Computed values

Compound  Space group  System  Theory  Remark  Result
V_Ga near the interface of Si3N4 on polar Al0.25Ga0.75N surfaces  -  0.7 Å into the Al0.25Ga0.75N from interface 1, the metal face, (0001), of Al0.25Ga0.75N against Si3N4, at a site bonded to 4 N  HSE06  one site in one model  integrated spin density in charge state -2 1 μ_B; shortest N···N separation across the vacancy, charge state -2 3.19 Å; Hirshfeld spin population of the most spin-polarized atom, N, charge state -2 0.72 μ_B
splitting of surface-bound AlH2(N(CH3)2) into surface-bound AlH2 and N(CH3)2 fragments on the Al-terminated (100) face of NiAl  -  -  harmonic transition-state theory on optB88-vdW//rev-vdW-DF2  the same calculation in rev-vdW-DF2 missed its lab check on barriers  log₁₀ of the forward rate constant k_f (s⁻¹) at 200 °C 4.7; log₁₀ of the forward rate constant k_f (s⁻¹) at 300 °C 6.3; log₁₀ of the forward rate constant k_f (s⁻¹) at 400 °C 7.4; log10 of the backward rate constant in site⁻¹ s⁻¹ at 300 °C and unit coverages 5.5; log10 of the reactive sticking coefficient at 300 °C 0.0
amorphous SiO2 with 4.1 F per nm²  -  ligand transfer F* + B(CH3)3 → CH3* + BF(CH3)2, which hands CH3 to a top Si atom (originally bonded to 3 O and 1 F), 1.45 nm² cell  RPBE//r2SCAN+rVV10  not checked against measurements; one patch of a glass that a learned potential made; the surface is metastable, as it has a lower form  E_ads of the reactant prior to reaction (more negative = stronger binding) 0.45 eV; overall reaction energy, separated reactants to separated products -0.23 eV; E(adsorbed products) − E(separated reactants) 0.44 eV; desorption energy (E_des) of the gas-phase product -0.66 eV
tetragonal (P42/nmc) ZrO2 with Al on 6.25% of the cation sites and compensating vacancies on 1.56% of the O sites, with the dopants filling adjacent cation planes in turn, normal to the polar phase's c axis  -  stress-free, Zr30Al2O63 cell  r2SCAN+rVV10  -  mean Born dynamical charge of Al 3.25 e; mean Born dynamical charge of Zr 5.37 e; mean Born dynamical charge of O -2.66 e
InAlP2  P-4m2  substitutional Sr on the In site  DD-RSH-CAM  this method missed its lab check on levels  ZPL position for electron capture by a center of charge 0 1.88 eV; Franck–Condon relaxation energy on electron trapping by the 0 charge state 0.28 eV; average phonon energy ⟨ħω⟩ for electron trapping at a defect of charge 0 30 meV; HR factor S, lower limit (e⁻ capture, charge state 0) 9.6; classical barrier for nonradiative electron capture in the 0 charge state 2.24 eV; luminescence peak if a centre of charge 0 captures an electron radiatively 1.59 eV
intermediate in the aqueous cleavage of the Ge-Ge bond of Ge(GeH3)2(OH)-GeH3 (a cluster model of germanium) by HF2⁻ with NH4⁺  -  3 further explicit waters, etchant at 1 mol/L, its parts already together, direct path with no adduct; at this point: with the bond broken and a new group on the center  B3LYP-D4/C-PCM  -  distance between the central Ge and the leaving Ge 4.344 Å; d(Ge–F) of the new bond 1.864 Å; entering group–reaction centre–leaving group bond angle 95 °
gaseous WO2(OtBu)2⁺  -  doublet, cation of: bis(tert-butoxo)dioxotungsten  ωB97X-D3(BJ)  -  Hirshfeld charge on W 1.00 e; minimum q_Hirshfeld among terminal O ligands of the central W atom -0.23 e; highest Hirshfeld charge on a terminal O atom bonded to the central W -0.10 e; Hirshfeld charge on each tert-butoxo ligand 0.16 e; net Hirshfeld spin population at the W site -0.04; lowest Hirshfeld spin on a single terminal O at the W centre 0.15
antipolar orthorhombic (Pbca) Hf0.5Zr0.5O2 with Ba on 3.12% of the cation sites and compensating vacancies on 1.56% of the O sites  -  clamped to the polar phase's (111) plane at -2% biaxial strain, in its own lowest orientation, one quasi-random Zr16Hf15BaO63 cell  r2SCAN+rVV10  -  effective CN of O 3.3; average bond distance of O to its bonded neighbors 2.125 Å
wurtzite AlN with Zn on 8.33% of the cation sites and Sn on 8.33% of the cation sites  -  stress-free, one quasi-random Al40Zn4Sn4N48 cell, uniform polarization reversal through the layered hexagonal structure  PBEsol  the same calculation in r2SCAN+rVV10 missed its lab check; real films switch at far lower fields  E_c (intrinsic, max. path slope, forward) 26.8 MV/cm; intrinsic coercive field from the maximum slope of the switching path, backward 26.5 MV/cm
Ta at the coincidence interface of Ir(111) with Si-terminated 3C-SiC(111)  -  most stable site, one solute atom per 0.77 nm², matched at 4:3 surface cells, rotated by 30°, SiC strained by 1.9% and 1.9%  r2SCAN  an idealized interface, with no sites tried inside the SiC  distance from the Ta solute to the nearest C atom 2.54 Å; distance from the Ta solute to the nearest Ir atom 2.67 Å; distance from the Ta solute to the nearest Si atom 2.88 Å; Bader charge on the Ta solute atom 1.75 e; Hirshfeld magnetic moment of the Ta solute 0.00 μ_B; Ta solute Voronoi volume 14.8 Å^3
diamond cubic Si  Fd-3m  Te–Sb complex (Te_{Si}–Sb_{Si}), net spin 0 μB at charge +3 and 1 μB at charge +2  r2SCAN  the pair isn't bound at some charges; one charge would lose its carrier to a band  ΔQ (+3/+2) 2.91 amu^½ Å; maximum atomic displacement between charge states +3 and +2 0.25 Å
dissociation of adsorbed CH3CH2I to adsorbed C2H5 and I on Rh(111) with 1.9 preadsorbed acetylacetonate ligands per nm²  -  1.57 nm² cell, acac: acetylacetonate  RPBE//rev-vdW-DF2  the reactant is unbound in this method, so this means little  activation barrier relative to the adsorbed reactant 0.66 eV